First-principles data

PBEsol predicts that diffusion of the pair of substitutional S and a vacancy on Ni sites along the (111) twin boundary in MnP-type NiSi (remark: not checked against measurements) has a defect formation energy at the boundary minus that of the same defect in bulk NiSi of -1.37 eV.